With MS2, we obtain for Fe6WMoSi4 (I4/mmm) an average DOS within approximately ±0.4 eV of the Fermi level of 0.438 states/eV per atom. With SOGGA, we obtain for Ga substituting for Si in LaAg2Si2 (I4/mmm) (1 in 10) an average DOS within approximately ±0.4 eV of the Fermi level of 0.290 states/eV per atom. With HSE06, we obtain for a substitutional copper impurity at the nickel site in NiCoRu (I4mm) (substituted fraction x = 1/9) (remark: doubtful: the result may owe much to the strain of another method's geometry) an average DOS within approximately ±0.4 eV of the Fermi level of 0.438 states/eV per atom, a spin polarisation near the Fermi level of -7.66 %, a cell spin magnetic moment of 37.58 μ_B and a largest on-site spin moment of 2.114 μ_B. With PBEsol, we obtain for the (010) surface of NbRu2NiAl2 (Amm2) (8.4 Å film) a γ_surf of 2.23 J/m2. Calculations on AlNiCo (I41md) with MACE-MPA-0 (machine-learned potential) yield a bulk modulus of 155 GPa. With PBEsol, we obtain for a substitutional silver impurity at the zinc site in ZnFe4Ti (F-43m) (substituted fraction x = 1/4) (remark: doubtful) a substitution energy E_sub of 0.77 eV. Calculations on the (100) Ga6PAs5 surface (C2) (6.0 Å thick) with r²SCAN+SOC yield an E_vac − E_VBM of 5.35 eV. With LAK, we obtain for Al3CoPtRu (P4mm) a magnetic moment per atom of 0.09 μB/atom. With MS0, we obtain for the (11-20) InHfSe2 surface (R3m) (5.4 Å thick) an average DOS within approximately ±0.2 eV of the Fermi level of 0.365 states/eV per atom. Calculations on the (10-10) NiZr2P2 surface (P63/mmc) (13.0 Å thick) with r²SCAN+SOC yield a work function φ of 3.72 eV. Calculations on Hg3Cd3S4Te2 (P3m1) with HSE06 yield a theoretical energy gap between occupied and unoccupied states of 0.128 eV. Calculations on a substitutional rhodium impurity at the copper site in T′-phase lanthanum cuprate (substituted fraction x = 1/5) with r²SCAN+D3(BJ)-ATM (remark: doubtful: the run may have ended in a false, metastable or unconverged electronic or spin state) yield a substitution energy E_sub of 0.53 eV. With PBEsol, we obtain for Al3NbTi2 (P-3m1) an average DOS within approximately ±0.4 eV of the Fermi level of 0.681 states/eV per atom. With r²SCAN, we obtain for the (100) surface of Ba2GaSnAs (P21/m) (15.0 Å film) a γ_surf of 0.31 J/m2. Calculations on a neutral vacant niobium site in ZnNbTi2 (P4/mmm) (32-atom supercell) with r²SCAN+D3(BJ) yield an average DOS within approximately ±0.4 eV of the Fermi level of 1.027 states/eV per atom. Calculations on a substitutional platinum impurity at the zirconium site (3-fold site) in hexagonal zirconium monoxide (dopant: Pt, 5.56%) with LDA yield an average DOS within approximately ±0.4 eV of the Fermi level of 0.209 states/eV per atom. Calculations on the (100) In3Zn2 surface (P4/mbm) (14.4 Å thick) with HSE06 yield a theoretical bandgap of 0.00 eV. Calculations on a neutral vacant sulfur site in lanthanum fluorosulfide (LaSF) (P63/mmc) (24-site supercell, all Δμ = 0 relative to the elemental phases) with WC yield a formation energy E_f of 4.93 eV. Calculations on the neutral tungsten self-interstitial in WNbS2Se2 (P3m1) (48-atom supercell) with optB88-vdW yield an average DOS within approximately ±0.4 eV of the Fermi level of 0.464 states/eV per atom. Calculations on the (11-20) surface of CsLiHgF6 (P312) (8.2 Å film) with r²SCAN (remark: doubtful: the cells may differ in a second way, such as a distortion that only some of them made, so their differences needn't come from the stated change) yield a theoretical direct band gap of 0.195 eV. With r²SCAN, we obtain for the (001) facet of chromium tetraboride (CrB4) (Pnnm) (7.1 Å thick) a magnetic moment per atom of 0.15 μB/atom. Calculations on Pd25Zn2Ta9 (Cm) (short dopant–dopant distance) with PET-OMAD-S (machine-learned potential) yield an energy of the pair relative to the two isolated defects of 0.297 eV. Calculations on neutral antisite scandium on the aluminum sublattice in Al4HfSc (F-43m) (48-atom supercell) with r²SCAN yield an average displacement of first-nearest-neighbor atoms away from the defect site of 0.036 Å and a maximum host-atom displacement of 0.043 Å. Calculations on a neutral S vacancy (site 2 of 2) in Pb7S4Se3 (C2/m) (42-atom cell, from the pure elements) with r²SCAN yield a formation energy E_f of 2.51 eV.